Simulation summary

## antifluorite dilithium sulfide
r2SCAN results
electron effective mass: 0.40 m_e

## TlCr5Se8 (space group C2/m, No. 12)
r2SCAN results
electron effective mass: 1.40 m_e

## C2H3Cl3GaN (space group Pnma, No. 62)
r²SCAN+rVV10 results
electron effective mass: 1.10 m_e

## C5H4O3 (space group P2_1/c, No. 14)
r²SCAN+rVV10 results
electron effective mass: 6.40 m_e